Zn on Si's site next to interstitial F in diamond cubic Si (Fd-3m) (charge 0, spin 1/2, about Cs symmetry, nucleus: Si with 4 Si at 2.35 to 2.36 Å, 3.68 Å from the atom with the most spin) was studied in PBEsol on HSE06 geometries, where its Voronoi atomic spin population ρ equals 0.036 electrons.